Simulation summary

DFT-HSE06 run on alpha-aluminum(III) oxide, defect pair of an oxygen-site vacancy and a nitrogen substitutional on oxygen, total magnetic moment 0 μB for q = +1 and 1 μB for q = 0 (remark: such energies were too low in their lab check) finished: vertical emission energy for radiative capture of an electron by the defect in charge state +1 = 2.50 eV, vertical photoionization energy for electron emission from charge state 0 = 5.52 eV, classical (Franck-Condon) emission energy for radiative hole capture at charge 0 = 2.59 eV, optical ionization energy (vertical) for hole detrapping from charge +1 = 5.61 eV
DD-r²SCAN run on 4H-carborundum, defect pair of a magnesium substitutional on silicon and a carbon-on-silicon antisite defect, on a hexagonal Si lattice site and a quasi-cubic Si lattice site, respectively, total spin moment 3 μB in the +1 charge state and 2 μB in the 0 charge state (remark: the spin is unsure; such values missed their lab check) finished: vertical emission energy for radiative capture of an electron by the defect in charge state +1 = 2.70 eV, vertical photoionization energy for electron emission from charge state 0 = 3.38 eV, classical (Franck-Condon) emission energy for radiative hole capture at charge 0 = 0.13 eV, optical ionization energy (vertical) for hole detrapping from charge +1 = 0.80 eV
DFT-HSE06 run on beta-gallium sesquioxide (C2/m), defect pair of an oxygen-site vacancy and a carbon substitutional on oxygen, 3-fold Ga-coordinated O site (mean distance 1.91 Å) and 4-fold Ga-coordinated O site (mean distance 2.01 Å), total magnetic moment 1 μB for q = +1 and 0 μB for q = 0, metastable configuration for q = 0 (remark: one charge is never the lowest (negative U); the host also self-traps holes; such energies were too low in their lab check) finished: classical (Franck-Condon) emission energy for radiative hole capture at charge 0 = 2.22 eV
DFT-HSE06 run on monoclinic hafnium(IV) oxide (P21/c), defect pair of an oxygen-site vacancy and a titanium substitutional on hafnium, on O bonded to 3 Hf at 2.08 Å on average, magnetization 2 μB per cell at charge 0 and 1 μB per cell at charge -1, not the lowest-energy form at charge -1 (remark: such energies were too low in their lab check) finished: vertical emission energy for radiative capture of an electron by the defect in charge state 0 = 0.28 eV, vertical photoionization energy for electron emission from charge state -1 = 2.24 eV
DD-r²SCAN run on α-quartz SiO2 (P3221), F on O's site next to a vacancy of O, net spin 0 μB at charge +1 and 1 μB at charge 0 (remark: such values missed their lab check) finished: vertical emission energy for radiative capture of an electron by the defect in charge state +1 = 1.26 eV, vertical photoionization energy for electron emission from charge state 0 = 6.09 eV, classical (Franck-Condon) emission energy for radiative hole capture at charge 0 = 4.49 eV, optical ionization energy (vertical) for hole detrapping from charge +1 = 9.32 eV
DD-r²SCAN run on zinc-blende InP (F-43m), In on P's site, net spin 2 μB at charge 0 and 1 μB at charge -1 (remark: such values missed their lab check) finished: vertical emission energy for radiative capture of an electron by the defect in charge state 0 = 0.20 eV, vertical photoionization energy for electron emission from charge state -1 = 0.69 eV, classical (Franck-Condon) emission energy for radiative hole capture at charge -1 = 0.79 eV, optical ionization energy (vertical) for hole detrapping from charge 0 = 1.28 eV
DFT-r2SCAN run on wurtzite GaN (P63mc), Mg on Ga's site next to Zn on Ga's site, net spin 2 μB at charge 0 and 1 μB at charge -1 (remark: depends on the cell's size; such energies were too low in their lab check) finished: vertical emission energy for radiative capture of an electron by the defect in charge state 0 = 2.05 eV, vertical photoionization energy for electron emission from charge state -1 = 2.36 eV, optical ionization energy (vertical) for hole detrapping from charge 0 = 0.32 eV
DD-r²SCAN run on ordered Hf0.5Zr0.5O2 (Pc), gold substitutional on hafnium, total magnetic moment 0 μB for q = -3 and 1 μB for q = -4 (remark: it has rearranged away from the named sites; one charge is never the lowest (negative U); the host also self-traps holes; such values missed their lab check) finished: classical (Franck-Condon) emission energy for radiative hole capture at charge -4 = 4.05 eV